Simulation summary

| Formula | System | Theory | Remark | Mean size of the quadrupole coupling C_Q of ¹⁷O (over all) [MHz] | Mean size of the quadrupole coupling C_Q of ¹⁷O (over the 50 bonded to 3 metals) [MHz] | Mean size of the quadrupole coupling C_Q of ¹⁷O (over the 45 bonded to 4 metals) [MHz] |
|---|---|---|---|---|---|---|
| low-density non-crystalline InGaZnO4 (mass density 5.53 g/cm³) | 96 O atoms, melt-quench model no. 5, without defects | HSE06 on r2SCAN geometries | such values missed their lab check; a learned potential made the glass | 3.93 | 4.99 | 2.69 |